{"formula": "InGaZnO4", "sg": "P2/m", "case": "N on O's site, with its cations ordered, in its lowest form at each charge", "xc": "HSE06", "remark": "the supercell may bias an open shell's anisotropy; not checked against measurements", "slope of the formation energy with tensile biaxial strain in the (001) plane (charge 0) [meV/%]": 6, "slope of the formation energy with tensile strain under uniaxial stress along [100] (charge 0) [meV/%]": 6}
{"formula": "beta-trisilicon tetranitride", "case": "vacancy-silicon pair (V_{N}–Si_{N}), minimum-energy configuration at every charge state", "xc": "r2SCAN", "remark": "the supercell may bias an open shell's anisotropy; not checked against measurements", "slope of the formation energy with tensile biaxial strain in the (001) plane (charge +1, Fermi level at the valence band top) [meV/%]": -411, "slope of the formation energy with tensile strain under uniaxial stress along [100] (charge +1, Fermi level at the valence band top, minimum over orientations) [meV/%]": -176, "slope of the formation energy with tensile strain under uniaxial stress along [100] (charge +1, Fermi level at the valence band top, maximum over orientations) [meV/%]": -90}
{"formula": "monoclinic gallium sesquioxide", "case": "niobium-on-gallium substitution (Nb_{Ga}), minimum-energy configuration at every charge state", "xc": "DD-r²SCAN", "remark": "the supercell may bias an open shell's anisotropy; not checked against measurements", "slope of the formation energy with tensile biaxial strain in the (001) plane (charge +1, Fermi level at the valence band top) [meV/%]": -115, "slope of the formation energy with tensile strain under uniaxial stress along [100] (charge +1, Fermi level at the valence band top) [meV/%]": -3}
{"formula": "m-hafnium(IV) oxide", "case": "vacancy-tungsten pair (V_{O}–W_{Hf}), minimum-energy configuration at every charge state", "xc": "r2SCAN", "remark": "the supercell may bias an open shell's anisotropy; not checked against measurements", "slope of the formation energy with tensile biaxial strain in the (001) plane (charge 0) [meV/%]": 64, "slope of the formation energy with tensile strain under uniaxial stress along [100] (charge 0) [meV/%]": 17}
{"formula": "α-quartz silicon(IV) oxide", "sg": "P3221", "case": "hydrogen-fluorine pair (H_{i}–F_{i}), minimum-energy configuration at every charge state", "xc": "HSE06", "remark": "the supercell may bias an open shell's anisotropy; not checked against measurements", "slope of the formation energy with tensile biaxial strain in the (001) plane (charge +1, Fermi level at the valence band top) [meV/%]": 13, "slope of the formation energy with tensile strain under uniaxial stress along [100] (charge +1, Fermi level at the valence band top, minimum over orientations) [meV/%]": -19, "slope of the formation energy with tensile strain under uniaxial stress along [100] (charge +1, Fermi level at the valence band top, maximum over orientations) [meV/%]": 20}
{"formula": "zircon-type hafnium(IV) silicate", "case": "vacancy-phosphorus pair (V_{Si}–P_{Si}), minimum-energy configuration at every charge state", "xc": "HSE06", "remark": "the supercell may bias an open shell's anisotropy; not checked against measurements", "slope of the formation energy with tensile biaxial strain in the (001) plane (charge 0) [meV/%]": -117, "slope of the formation energy with tensile strain under uniaxial stress along [100] (charge 0, minimum over orientations) [meV/%]": -65, "slope of the formation energy with tensile strain under uniaxial stress along [100] (charge 0, maximum over orientations) [meV/%]": -46}
{"formula": "baddeleyite (zirconium(IV) oxide)", "case": "nitrogen-chlorine pair (N_{O}–Cl_{O}), minimum-energy configuration at every charge state", "xc": "r2SCAN", "remark": "the supercell may bias an open shell's anisotropy; unreliable, as a carrier is only weakly bound; not checked against measurements", "slope of the formation energy with tensile biaxial strain in the (001) plane (charge -1, Fermi level at the valence band top) [meV/%]": -285, "slope of the formation energy with tensile strain under uniaxial stress along [100] (charge -1, Fermi level at the valence band top) [meV/%]": -60}
{"formula": "ordered Hf0.5Zr0.5O2", "sg": "Pc", "case": "chromium-on-hafnium substitution (Cr_{Hf}), ordered alloy, lowest-energy configuration for each charge state", "xc": "r2SCAN", "remark": "the supercell may bias an open shell's anisotropy; not checked against measurements", "slope of the formation energy with tensile biaxial strain in the (001) plane (charge -1, Fermi level at the valence band top) [meV/%]": 31, "slope of the formation energy with tensile strain under uniaxial stress along [100] (charge -1, Fermi level at the valence band top) [meV/%]": 13}